| compound | space group | method | remark | ΔH_mix relative to KTl2F7 (Cmmm) and KIn2F7 (Cmmm) [meV/atom] |
|---|---|---|---|---|
| orthorhombic KTlInF7 | Amm2, orthorhombic | PET-MAD-S 1.6 (machine-learned potential) | doubtful: the cell and its end members may not have kept one structure | 4.313 |